{"compound": "trivanadium tetrasulfide (V3S4)", "space_group": "P6_3/m, hexagonal", "system": "Cl atom occupying a S lattice site (4-fold site), 12.5% Cl", "method": "DFT (r2SCAN)", "cell parameter a [Å]": 9.221, "lattice parameter c [Å]": 3.204, "mean distance between the dopant and its 4 nearest neighbours [Å]": 2.490, "atomic volume change ΔΩ/Ω_0 [%]": 1.095}
{"compound": "Fe3Pt2Ni2", "space_group": "P-1, triclinic", "method": "DFT-PBEsol", "cell parameter a [Å]": 3.597, "unit-cell parameter b [Å]": 4.499, "lattice parameter c [Å]": 5.859, "mass per unit volume [g/cm³]": 13.03, "mean nearest-neighbor separation [Å]": 2.535, "average distance between Pt and its 12 nearest neighbours [Å]": 2.598}
{"compound": "SrSc2Te4", "space_group": "P2_1/m, monoclinic", "method": "DFT (r2SCAN)", "cell parameter a [Å]": 4.274, "unit-cell parameter b [Å]": 14.67, "lattice parameter c [Å]": 7.288}
{"compound": "Pb3Sn2S2Se3", "space_group": "R3m, rhombohedral", "method": "hybrid DFT (HSE06)", "cell parameter a [Å]": 4.263, "lattice parameter c [Å]": 52.21, "mass per unit volume [g/cm³]": 7.032, "mean nearest-neighbor separation [Å]": 2.983, "closest atom–atom distance [Å]": 2.954}
{"compound": "Rb2NaCuF6", "space_group": "Fm-3m", "system": "Au substituting for Cu, 1 in 4", "method": "DFT (r2SCAN)", "cell parameter a [Å]": 8.439, "mean distance between the dopant and its 6 nearest neighbours [Å]": 2.094, "atomic volume change ΔΩ/Ω_0 [%]": 3.400}
{"compound": "FeIr3", "space_group": "Pm-3m, cubic", "system": "Pt atom occupying an Ir lattice site, 8.33% Pt", "method": "DFT-PBEsol", "cell parameter a [Å]": 3.784, "mean distance between the dopant and its 12 nearest neighbours [Å]": 2.693, "atomic volume change ΔΩ/Ω_0 [%]": 3.040}
{"compound": "Cd4Zn3S4Se3", "space_group": "R3m", "system": "N substituting for S (site 3 of 4), 1 in 12", "method": "DFT (r2SCAN)", "cell parameter a [Å]": 4.045, "lattice parameter c [Å]": 70.16, "mean distance between the dopant and its 4 nearest neighbours [Å]": 2.111, "atomic volume change ΔΩ/Ω_0 [%]": -2.212}
{"compound": "HfTa3Si2", "space_group": "Fmm2, orthorhombic", "method": "DFT (r2SCAN)", "cell parameter a [Å]": 5.085, "unit-cell parameter b [Å]": 8.896, "lattice parameter c [Å]": 8.771}